At the HSE06 on r2SCAN geometries level, a Ga atom (bonded to 4 O; 3.45 Å from the defect) at interstitial H (charge +1; as a hydroxyl; nearest metals In at 2.7 Å, In at 2.7 Å, In at 2.8 Å, Ga at 3.0 Å and Ga at 3.4 Å) in amorphous In-Ga oxide (In:Ga = 1:1) (remark: such values missed their lab check; a learned potential made the glass) shows a quadrupole interaction constant C_Q of the ⁷¹Ga nucleus of 19.1 MHz.

According to PBEsol on HSE06 geometries, N-site S adjacent to Al-site Mg (S_N–Mg_Al) in 2H-AlN (charge +1, spin 1/2, about Cs symmetry, nucleus: Al with 4 N at 1.87 to 1.90 Å, 4.63 Å from the atom with the most spin, mean of 2 alike) (remark: the isotropic part lacks core polarization) has an isotropic hyperfine parameter a for ²⁷Al of -2.44 MHz and a ²⁷Al dipolar hyperfine coupling b (A_∥ = a_iso + 2b) of 1.04 MHz.

According to r2SCAN+rVV10 on rescaled rev-vdW-DF2 geometries, the Ru_Si defect 0.4 Å beneath the Sc-terminated (010) surface of ScSi (axes c < a < b) (remark: the same calculation in rev-vdW-DF2 missed its lab check on pure metals) has an E_sub (Ru replacing Si, solid Ru and Si as references) of 1.19 eV.

At the r2SCAN with HSE06 band edges level, Ge-site Mn (Mn_Ge) in rutile GeO2 (P42/mnm) (remark: less sure for a partly filled d or f shell; the host's gap may be too narrow; this method missed its lab check) shows an E(0/-1) - E_VBM of 3.20 eV and an E_CBM - E(0/-1) of 0.56 eV.

According to rev-vdW-DF2, the band of the Al-O stretch of OH bonded to two Al and Ru (2 modes per cell) at the reacting site after the step Ru(dmbd)(CO)3 → Ru(dmbd)(CO)2* + CO (dmbd = 2,3-dimethylbutadiene) on hydroxyl-terminated α-Al2O3(0001) (15.3 μ-OH/nm²) (A_cell = 1.4 nm²) (remark: not checked against measurements; the product may have lower forms) has a per-cell infrared absorption intensity for light polarized normal to the surface of 43 km/mol.

At the harmonic transition-state theory on optB88-vdW//rev-vdW-DF2 level, *RhCl3 → *RhCl2 + *Cl on C2H5*-precovered Rh(111), 5.0 C2H5* nm⁻² (lateral cell area: 1.01 nm²) (remark: the same calculation in rev-vdW-DF2 missed its lab check on clean surfaces' barriers; an adsorbed state may be short-lived; it may split as it lands; no saddle, and the path may rise further; may be too fast, as any rise to the separated fragments isn't counted) shows a 200 °C forward rate constant, log10(k/s⁻¹) of 9.9, a 300 °C forward rate constant, log10(k/s⁻¹) of 10.3 and a 400 °C forward rate constant, log10(k/s⁻¹) of 10.6.

According to PBEsol on HSE06 geometries, C on O's site next to Mg on Hf's site in monoclinic HfO2 (P21/c) (charge -1, spin 1/2, on the O site with 3 Hf at a mean 2.08 Å, about C1 symmetry, nucleus: Hf with 6 O at 2.08 to 2.31 Å and 1 C at 2.21 Å, 2.21 Å from the atom with the most spin) (remark: this charge is never the stable one) has a spin density integrated over the atom's Voronoi cell of 0.026 electrons.

According to DFT-r2SCAN, an ordered alloy with Zr substituting for 1 of 16 Ru atoms in Ru (P63/mmc) (neutral Ru15Zr supercell, space group P-6m2, uniaxial tension along [0001], all other stress components relaxed) (remark: run without spin, though a magnetic state lies lower at the highest stress) has a σ_true (tension, ε = 11.2%) of 33.0 GPa, a σ_true (tension, ε = 12.5%) of 32.8 GPa and a σ_true (tension, ε = 15%) of 32.2 GPa.